DFT results

* orthorhombic hafnium iridium germanide HfIrGe(100) surface (Pnma), slab thickness = 9.7 Å: GGA-PBEsol DOS within ~0.2 eV of E$_{F}$ 0.488 states/eV per atom
* rhombohedral Mo-Ni compound Mo$_{6}$Ni$_{7}$(10$\bar{1}$1) surface (R$\bar{3}$m), slab thickness = 4.0 Å: DFT-LDA DOS within ~0.2 eV of E$_{F}$ 1.218 states/eV per atom
* hexagonal Zr-Co-Ga compound Zr$_{2}$CoGa$_{3}$(10$\bar{1}$0) surface (P6$_{3}$/mmc), slab thickness = 4.5 Å: EV93 DOS within ~0.2 eV of E$_{F}$ 0.903 states/eV per atom, maximum site-projected spin moment 1.069 Bohr magnetons
* Pd-Au-Ag compound Pd$_{2}$Au$_{8}$Ag, (110)-oriented film, approximately 8 Å thick, indexed in the ordered unit cell, with Cu on the outermost Au sites: vdW-DF-cx DOS within ~0.2 eV of E$_{F}$ 0.317 states/eV per atom
* tetragonal barium platinum silicide BaPtSi$_{3}$ (I4mm): HSE DOS within ~0.2 eV of E$_{F}$ 0.294 states/eV per atom
* cubic Sc-Pt-Pd-In compound ScPtPdIn(110) surface (F$\bar{4}$3m), slab thickness = 9.2 Å: TM (remark: doubtful) DOS within ~0.2 eV of E$_{F}$ 0.489 states/eV per atom
* TiZn$_{2}$ Laves phase(10$\bar{1}$0) surface, slab thickness = 8.6 Å: r²SCAN DOS within ~0.2 eV of E$_{F}$ 0.426 states/eV per atom, spin polarization near the Fermi level 17.45 %, maximum site-projected spin moment 1.190 Bohr magnetons
* cubic Mg-Ag-Cu-In compound MgAgCuIn (F$\bar{4}$3m): HSE DOS within ~0.2 eV of E$_{F}$ 0.172 states/eV per atom, Fermi-surface average of v$_{F}$ 16.21 10⁵ m/s
* MAX-phase V$_{2}$GaC: rev-vdW-DF2 DOS within ~0.2 eV of E$_{F}$ 0.586 states/eV per atom
* rhombohedral cobalt copper oxide CoCuO$_{3}$ (R$\bar{3}$): r²SCAN DOS within ~0.2 eV of E$_{F}$ 0.848 states/eV per atom, Voigt–Reuss–Hill shear modulus 52.53 GPa, VRH-averaged elastic modulus E 146.4 GPa, C11 372.2 GPa, C12 193.5 GPa, C13 162.3 GPa
* hexagonal zirconium palladium antimonide ZrPd$_{2}$Sb(10$\bar{1}$0) surface (P6$_{3}$/mmc), slab thickness = 7.7 Å: HSE DOS within ~0.2 eV of E$_{F}$ 0.338 states/eV per atom
* orthorhombic Mg-Rh-Bi compound Mg$_{5}$Rh$_{6}$Bi(010) surface (Cmmm), slab thickness = 6.6 Å: GGA-PBEsol DOS within ~0.2 eV of E$_{F}$ 0.683 states/eV per atom